HfPdZnIn (space group F-43m) | r2SCAN | formation energy: -0.4 eV/atom
La5 N1 Sn3 (space group #193) | HSE06 | computed band gap: 0.0 eV
LiCr2S4 (space group Fd-3m) | HSE06 | computed gap of one spin: 2.80 eV
Ag2 Al2 In1 (space group #127) | r2SCAN | mean Bader charge (Ag): -0.85 e | mean Bader charge (In): 0.23 e | mean Bader charge (Al): 0.74 e
Cr2Ni9As (space group P-1) | r2SCAN | computed band gap: 0.0 eV
dirhodium trioxide(II) | r2SCAN | mean electron effective mass: 1.40 m_e
stibioclaudetite (SbAsO3) (space group P21/c) | GW (G0W0@r²SCAN) | computed least direct gap: 5.40 eV | quasiparticle weight at valence top: 0.78 | quasiparticle weight at conduction bottom: 0.82 | computed band gap with spin-orbit coupling: 5.26 eV | computed least direct gap with spin-orbit coupling: 5.36 eV
Ca2 Cd2 K1 Sb3 (space group #62) | r²SCAN+rVV10 | nearest neighbours (Cd–Sb): 2.79 Å | nearest neighbours (Ca–Sb): 3.19 Å | nearest neighbours (K–Sb): 3.37 Å